- anti-Ruddlesden-Popper Sr4P2O (001), outermost layer Sr, subsurface P, from the bulk band edges: HSE06 VBM depth below vacuum 3.66 eV
- anti-CdCl2-type Cs2O [R-3m], O vacancy, in the growth that favours it most: r²SCAN+rVV10 with HSE06 band edges (remark: further charges may be stable) formation energy in the +2 charge state with the Fermi level at the valence band maximum -2.55 eV, formation energy in the +1 charge state with the Fermi level at the valence band maximum -1.35 eV
- In3GaP4 [P-43m], Eu on In's site: r²SCAN with HSE06 band edges ZPL energy for hole capture by the -1 charge state 0.86 eV, E_rel (h⁺ capture at q = -1) 0.25 eV, average phonon energy for hole capture in charge state -1 14 meV, lower bound to the Huang-Rhys S factor for hole capture at a centre in charge state -1 17.9, classical barrier for nonradiative hole capture in charge state -1 0.37 eV, free-to-bound emission peak (radiative hole capture, initial q = -1) 0.61 eV
- AgBi3O6 [P2/m], (110) surface, ending in O over O and O: r²SCAN displacement of surface oxygen atoms away from the middle of the slab -0.34 Å
- KLaSiS4 [P21/m], vacancy on the S sublattice, 4f position, fractional coordinates 0.5, 0.0, 0.23: HSE06 (remark: further charges may be stable; The perfect crystal gains by a distortion that a defect or a carrier set off in another calculation, so it is probably unstable at 0 K, and these numbers are for the undistorted form) E(2+/0) - E_VBM 1.80 eV, E_CBM - E(2+/0) 1.74 eV
- Rb3Cr(OH)6 (01-12) [R-3c], outermost layer a half layer of Rb, subsurface H, from the bulk band edges: HSE06 VBM depth below vacuum 4.22 eV
- orthorhombic Y2Mo3O12 (010) [Pbcn], outermost layer 2 O, subsurface 2 O, Mo and 2 Mo, from the bulk band edges: r²SCAN VBM depth below vacuum 9.76 eV
- barium tin antimonide BaSnSb2 [I4/mcm], (100) slab, outermost layer Sb, subsurface BaSn: r²SCAN+rVV10 displacement of surface antimony atoms away from the middle of the slab 0.05 Å
- SrFeP2O7 [P21/c], (001) surface, ending in O over Sr, from the bulk band edges: HSE06 EA 1.53 eV
- Sc2S3 [Fddd], P on S's site, site 32h at 0.12 0.37 0.21: HSE06 (remark: further charges may be stable) E(3+/1+) - E_VBM 0.77 eV, E_CBM - E(3+/1+) 1.22 eV, E(1+/1-) - E_VBM 0.89 eV, E_CBM - E(1+/1-) 1.10 eV
- lanthanum aluminum oxide La3AlO6 [Cmc21], native La interstitial: r²SCAN with HSE06 band edges E(3+/2+) - E_VBM 4.18 eV, E_CBM - E(3+/2+) 1.62 eV, E(2+/1+) - E_VBM 4.58 eV, E_CBM - E(2+/1+) 1.22 eV, E(1+/0) - E_VBM 4.77 eV, E_CBM - E(1+/0) 1.03 eV
- HfNi2Pt intermetallic [P4/mmm], (100) slab, outermost layer HfNi, subsurface NiPt: r²SCAN vacuum work function 4.26 eV